Simulation summary

At the r2SCAN + Boltzmann transport with electron-phonon scattering level, AuCu3-type Tl3La (remark: this method missed its lab check on Hall coefficients for a constant mean free path) shows an ordinary weak-field Hall coefficient at 295 K (negative if electron-like) of -3.10 ×10⁻¹⁰ m³/C and a phonon-limited Hall mobility at 295 K of 14 cm²/(V s).

At the r2SCAN + Boltzmann transport with a constant mean free path level, RuLaGe (P4/nmm) (structure optimized with r2SCAN) (remark: this method missed its lab check; a component's sign depends on the scattering that is assumed) shows an ordinary weak-field Hall coefficient at 295 K (negative if electron-like) (field along a) of 0.714 ×10⁻¹⁰ m³/C, an ordinary weak-field Hall coefficient at 295 K (negative if electron-like) (field along c) of 3.68 ×10⁻¹⁰ m³/C and an ordinary weak-field Hall coefficient at 295 K (negative if electron-like) (averaged over directions) of 1.70 ×10⁻¹⁰ m³/C.

According to LAK + Boltzmann transport with a constant relaxation time, Cr3Si-type triniobium aluminide (structure optimized with r2SCAN) (remark: the same calculation in r2SCAN missed its lab check on Hall coefficients for a constant mean free path; the lattice has imaginary phonons at 295 K in one or more functionals) has an ordinary weak-field Hall coefficient at 295 K (negative if electron-like) of -0.536 ×10⁻¹⁰ m³/C.

At the r2SCAN + SOC + Boltzmann transport with a constant mean free path level, Heusler Cu2ZrAl (Fm-3m) (r2SCAN structure) (remark: the same calculation in r2SCAN missed its lab check) shows an ordinary weak-field Hall coefficient at 295 K (negative if electron-like) of -2.02 ×10⁻¹⁰ m³/C.

At the LAK + Boltzmann transport with a constant mean free path level, Ga3PdSr (Cmcm) (at the r2SCAN equilibrium geometry, lattice constants ordered c < a < b) (remark: the same calculation in r2SCAN missed its lab check; a component's sign depends on the scattering that is assumed) shows an ordinary weak-field Hall coefficient at 295 K (negative if electron-like) (field along a) of -0.145 ×10⁻¹⁰ m³/C, an ordinary weak-field Hall coefficient at 295 K (negative if electron-like) (field along b) of 1.98 ×10⁻¹⁰ m³/C, an ordinary weak-field Hall coefficient at 295 K (negative if electron-like) (field along c) of -5.90 ×10⁻¹⁰ m³/C and an ordinary weak-field Hall coefficient at 295 K (negative if electron-like) (averaged over directions) of -1.36 ×10⁻¹⁰ m³/C.

At the PBEsol + Boltzmann transport with a constant mean free path level, TlNa2 (C222_1) (r2SCAN cell and atomic positions, with b > c > a) (remark: the same calculation in r2SCAN missed its lab check) shows an ordinary weak-field Hall coefficient at 295 K (negative if electron-like) (field along a) of 34.1 ×10⁻¹⁰ m³/C, an ordinary weak-field Hall coefficient at 295 K (negative if electron-like) (field along b) of -70.1 ×10⁻¹⁰ m³/C, an ordinary weak-field Hall coefficient at 295 K (negative if electron-like) (field along c) of -70.2 ×10⁻¹⁰ m³/C and an ordinary weak-field Hall coefficient at 295 K (negative if electron-like) (averaged over directions) of -35.4 ×10⁻¹⁰ m³/C.

At the LAK + Boltzmann transport with a constant mean free path level, SrPtGe3 (I4mm) (r2SCAN structure) (remark: the same calculation in r2SCAN missed its lab check) shows an ordinary weak-field Hall coefficient at 295 K (negative if electron-like) (field along a) of 0.523 ×10⁻¹⁰ m³/C, an ordinary weak-field Hall coefficient at 295 K (negative if electron-like) (field along c) of 4.56 ×10⁻¹⁰ m³/C and an ordinary weak-field Hall coefficient at 295 K (negative if electron-like) (averaged over directions) of 1.87 ×10⁻¹⁰ m³/C.

At the r2SCAN + SOC + Boltzmann transport with a constant relaxation time level, IrZrSi (Pnma) (structure optimized with r2SCAN, axes chosen so that c > a > b) (remark: the same calculation in r2SCAN missed its lab check on Hall coefficients for a constant mean free path; the mean Hall coefficient's sign depends on the scattering that is assumed) shows an ordinary weak-field Hall coefficient at 295 K (negative if electron-like) (field along a) of -0.006 ×10⁻¹⁰ m³/C, an ordinary weak-field Hall coefficient at 295 K (negative if electron-like) (field along b) of 0.724 ×10⁻¹⁰ m³/C, an ordinary weak-field Hall coefficient at 295 K (negative if electron-like) (field along c) of -2.44 ×10⁻¹⁰ m³/C and an ordinary weak-field Hall coefficient at 295 K (negative if electron-like) (averaged over directions) of -0.574 ×10⁻¹⁰ m³/C.

At the r2SCAN + Boltzmann transport with a constant mean free path level, Zr3As2 (Pnma) (r2SCAN structure, axes b < c < a) (remark: this method missed its lab check; a component's sign depends on the scattering that is assumed; the bands' parts of the mean Hall coefficient nearly cancel, so unequal scattering could change even its sign) shows an ordinary weak-field Hall coefficient at 295 K (negative if electron-like) (field along a) of 0.263 ×10⁻¹⁰ m³/C, an ordinary weak-field Hall coefficient at 295 K (negative if electron-like) (field along b) of -17.7 ×10⁻¹⁰ m³/C, an ordinary weak-field Hall coefficient at 295 K (negative if electron-like) (field along c) of 8.29 ×10⁻¹⁰ m³/C and an ordinary weak-field Hall coefficient at 295 K (negative if electron-like) (averaged over directions) of -3.05 ×10⁻¹⁰ m³/C.

According to PBEsol + Boltzmann transport with a constant relaxation time, lacunar spinel Nb4GaS8 (structure optimized with r2SCAN) (remark: the same calculation in r2SCAN missed its lab check on Hall coefficients for a constant mean free path) has an ordinary weak-field Hall coefficient at 295 K (negative if electron-like) of -15.6 ×10⁻¹⁰ m³/C.

According to HSE06 + Boltzmann transport with a constant mean free path, Zr5Sb4 (P63/mcm) (r2SCAN structure) (remark: the same calculation in r2SCAN missed its lab check; the mean Hall coefficient's sign depends on the scattering that is assumed; so anisotropic that a polycrystal's value can lie far from the mean) has an ordinary weak-field Hall coefficient at 295 K (negative if electron-like) (field along a) of -6.32 ×10⁻¹⁰ m³/C, an ordinary weak-field Hall coefficient at 295 K (negative if electron-like) (field along c) of 15.0 ×10⁻¹⁰ m³/C and an ordinary weak-field Hall coefficient at 295 K (negative if electron-like) (averaged over directions) of 0.775 ×10⁻¹⁰ m³/C.

At the HSE06 + Boltzmann transport with a constant relaxation time level, Ir2Si (Pnma) (structure optimized with r2SCAN, axes chosen so that c > a > b) (remark: the same calculation in r2SCAN missed its lab check on Hall coefficients for a constant mean free path; a component's sign depends on the scattering that is assumed) shows an ordinary weak-field Hall coefficient at 295 K (negative if electron-like) (field along a) of 4.71 ×10⁻¹⁰ m³/C, an ordinary weak-field Hall coefficient at 295 K (negative if electron-like) (field along b) of 0.997 ×10⁻¹⁰ m³/C, an ordinary weak-field Hall coefficient at 295 K (negative if electron-like) (field along c) of 0.429 ×10⁻¹⁰ m³/C and an ordinary weak-field Hall coefficient at 295 K (negative if electron-like) (averaged over directions) of 2.05 ×10⁻¹⁰ m³/C.

According to r2SCAN + SOC + Boltzmann transport with a constant mean free path, IrSn4 (Ccce) (r2SCAN structure, axes c < a < b) (remark: the same calculation in r2SCAN missed its lab check) has an ordinary weak-field Hall coefficient at 295 K (negative if electron-like) (field along a) of 3.45 ×10⁻¹⁰ m³/C, an ordinary weak-field Hall coefficient at 295 K (negative if electron-like) (field along b) of 3.90 ×10⁻¹⁰ m³/C, an ordinary weak-field Hall coefficient at 295 K (negative if electron-like) (field along c) of 2.42 ×10⁻¹⁰ m³/C and an ordinary weak-field Hall coefficient at 295 K (negative if electron-like) (averaged over directions) of 3.26 ×10⁻¹⁰ m³/C.

At the r2SCAN + Boltzmann transport with a constant mean free path level, titanium tin carbide MAX phase (P6_3/mmc) (structure optimized with r2SCAN) (remark: this method missed its lab check; so anisotropic that a polycrystal's value can lie far from the mean) shows an ordinary weak-field Hall coefficient at 295 K (negative if electron-like) (field along a) of -1.71 ×10⁻¹⁰ m³/C, an ordinary weak-field Hall coefficient at 295 K (negative if electron-like) (field along c) of -1.11 ×10⁻¹⁰ m³/C and an ordinary weak-field Hall coefficient at 295 K (negative if electron-like) (averaged over directions) of -1.51 ×10⁻¹⁰ m³/C.

At the PBEsol + Boltzmann transport with a constant relaxation time level, CaPd2P2 (I4/mmm) (r2SCAN structure) (remark: the same calculation in r2SCAN missed its lab check on Hall coefficients for a constant mean free path; the mean Hall coefficient's sign depends on the scattering that is assumed) shows an ordinary weak-field Hall coefficient at 295 K (negative if electron-like) (field along a) of -0.809 ×10⁻¹⁰ m³/C, an ordinary weak-field Hall coefficient at 295 K (negative if electron-like) (field along c) of 0.563 ×10⁻¹⁰ m³/C and an ordinary weak-field Hall coefficient at 295 K (negative if electron-like) (averaged over directions) of -0.352 ×10⁻¹⁰ m³/C.

According to r2SCAN + SOC + Boltzmann transport with a constant relaxation time, Heusler SnNi2Lu (structure optimized with r2SCAN) (remark: the same calculation in r2SCAN missed its lab check on Hall coefficients for a constant mean free path) has an ordinary weak-field Hall coefficient at 295 K (negative if electron-like) of 3.97 ×10⁻¹⁰ m³/C.

According to LAK + Boltzmann transport with a constant relaxation time, CdTi2C MAX phase (structure optimized with r2SCAN) (remark: the same calculation in r2SCAN missed its lab check on Hall coefficients for a constant mean free path; a component's sign depends on the scattering that is assumed; so anisotropic that a polycrystal's value can lie far from the mean) has an ordinary weak-field Hall coefficient at 295 K (negative if electron-like) (field along a) of 6.57 ×10⁻¹⁰ m³/C, an ordinary weak-field Hall coefficient at 295 K (negative if electron-like) (field along c) of -0.396 ×10⁻¹⁰ m³/C and an ordinary weak-field Hall coefficient at 295 K (negative if electron-like) (averaged over directions) of 4.25 ×10⁻¹⁰ m³/C.

According to LAK + Boltzmann transport with a constant relaxation time, Zr4Al3 (P6/mmm) (r2SCAN structure) (remark: the same calculation in r2SCAN missed its lab check on Hall coefficients for a constant mean free path; may not be converged) has an ordinary weak-field Hall coefficient at 295 K (negative if electron-like) (field along a) of 0.762 ×10⁻¹⁰ m³/C, an ordinary weak-field Hall coefficient at 295 K (negative if electron-like) (field along c) of 6.08 ×10⁻¹⁰ m³/C and an ordinary weak-field Hall coefficient at 295 K (negative if electron-like) (averaged over directions) of 2.53 ×10⁻¹⁰ m³/C.

At the PBEsol + Boltzmann transport with a constant mean free path level, Cu2ZrIn (Fm-3m) (r2SCAN structure) (remark: the same calculation in r2SCAN missed its lab check) shows an ordinary weak-field Hall coefficient at 295 K (negative if electron-like) of -2.27 ×10⁻¹⁰ m³/C.

At the HSE06 + Boltzmann transport with a constant mean free path level, RuB2 (Pmmn) (r2SCAN structure, axes a < c < b) (remark: the same calculation in r2SCAN missed its lab check; a component's sign depends on the scattering that is assumed) shows an ordinary weak-field Hall coefficient at 295 K (negative if electron-like) (field along a) of -3.69 ×10⁻¹⁰ m³/C, an ordinary weak-field Hall coefficient at 295 K (negative if electron-like) (field along b) of 1.32 ×10⁻¹⁰ m³/C, an ordinary weak-field Hall coefficient at 295 K (negative if electron-like) (field along c) of 6.99 ×10⁻¹⁰ m³/C and an ordinary weak-field Hall coefficient at 295 K (negative if electron-like) (averaged over directions) of 1.54 ×10⁻¹⁰ m³/C.

According to r2SCAN + SOC + Boltzmann transport with a constant mean free path, IrTa (Pmma) (r2SCAN-relaxed structure, b < c < a) (remark: the same calculation in r2SCAN missed its lab check; a component's sign depends on the scattering that is assumed) has an ordinary weak-field Hall coefficient at 295 K (negative if electron-like) (field along a) of -0.252 ×10⁻¹⁰ m³/C, an ordinary weak-field Hall coefficient at 295 K (negative if electron-like) (field along b) of 0.038 ×10⁻¹⁰ m³/C, an ordinary weak-field Hall coefficient at 295 K (negative if electron-like) (field along c) of 0.399 ×10⁻¹⁰ m³/C and an ordinary weak-field Hall coefficient at 295 K (negative if electron-like) (averaged over directions) of 0.062 ×10⁻¹⁰ m³/C.

According to r2SCAN + Boltzmann transport with a constant mean free path, C49 hafnium digermanide (at the r2SCAN equilibrium geometry, lattice constants ordered c < a < b) (remark: this method missed its lab check; so anisotropic that a polycrystal's value can lie far from the mean) has an ordinary weak-field Hall coefficient at 295 K (negative if electron-like) (field along a) of -26.7 ×10⁻¹⁰ m³/C, an ordinary weak-field Hall coefficient at 295 K (negative if electron-like) (field along b) of -7.70 ×10⁻¹⁰ m³/C, an ordinary weak-field Hall coefficient at 295 K (negative if electron-like) (field along c) of -27.3 ×10⁻¹⁰ m³/C and an ordinary weak-field Hall coefficient at 295 K (negative if electron-like) (averaged over directions) of -20.6 ×10⁻¹⁰ m³/C.

At the LAK + Boltzmann transport with a constant relaxation time level, Al3Hf3C5 (P6_3/mmc) (structure optimized with r2SCAN) (remark: the same calculation in r2SCAN missed its lab check on Hall coefficients for a constant mean free path; so anisotropic that a polycrystal's value can lie far from the mean; numerically unsure, as it hardly conducts in one direction) shows an ordinary weak-field Hall coefficient at 295 K (negative if electron-like) (field along a) of -6.38 ×10⁻¹⁰ m³/C, an ordinary weak-field Hall coefficient at 295 K (negative if electron-like) (field along c) of -5.23 ×10⁻¹⁰ m³/C and an ordinary weak-field Hall coefficient at 295 K (negative if electron-like) (averaged over directions) of -6.00 ×10⁻¹⁰ m³/C.

At the HSE06 + Boltzmann transport with a constant relaxation time level, NiNbP (Pnma) (structure optimized with r2SCAN, axes chosen so that c > a > b) (remark: the same calculation in r2SCAN missed its lab check on Hall coefficients for a constant mean free path; the mean Hall coefficient's sign depends on the scattering that is assumed) shows an ordinary weak-field Hall coefficient at 295 K (negative if electron-like) (field along a) of 5.75 ×10⁻¹⁰ m³/C, an ordinary weak-field Hall coefficient at 295 K (negative if electron-like) (field along b) of 16.7 ×10⁻¹⁰ m³/C, an ordinary weak-field Hall coefficient at 295 K (negative if electron-like) (field along c) of -44.6 ×10⁻¹⁰ m³/C and an ordinary weak-field Hall coefficient at 295 K (negative if electron-like) (averaged over directions) of -7.38 ×10⁻¹⁰ m³/C.